First-principles data

As measured, MnPd2 (orthorhombic, Pnma) has an ordered moment of 4 μB (powder, for Mn, sample with 32 at% Mn, neutron diffraction). Within r2SCAN, MnPd2 in Cmcm (remark: not the ground state) is found to have a density of electronic states g(E) within roughly 0.2 eV on either side of the Fermi level of 0.395 states/eV per atom, an electron spin polarization in an energy window around EF of -25.68 %, a GH of 29.70 GPa, an E_Hill of 83.57 GPa, a maximum local spin moment of 4.257 μ_B and a Poisson's ratio νH in the Hill approximation of 0.407.